V<sub>P</sub><sup>0</sup> (site 2 of 2) in LaYP<sub>2</sub>O<sub>8</sub> (space group I-4m2, tetragonal) (36 atoms per supercell) was studied in r2SCAN, where its total spin magnetic moment of the cell equals 5 μ_B. Within AM05, Cu<sub>i</sub><sup>0</sup> in zinc-blende hafnium carbide (C-rich limit, 32-atom supercell) (remark: doubtful: it includes the strain energy of another functional's geometry) is found to have an E<sub>form</sub> of -0.94 eV.